DFT (PBEsol) predicts that LiThNSe [R-3m] (+2.25% shear strain between [11-20] and [1-100]) (remark: without LO-TO splitting) has a highest optical phonon frequency at Γ of 557 1/cm.
DFT (PBEsol) gives Ca2HfZrSbP3 [Pm] (+0.5% biaxial strain in the (001) plane) a volume of 22.0 Å³ per atom.
PET-OMAD-S (machine-learned potential) predicts that La2CdAl7 [P4mm] has a volume of 21.0 Å³ per atom.
DFT (PBEsol) predicts that NaZnAsO4 [I-4] has a bulk modulus B0 of 50 GPa.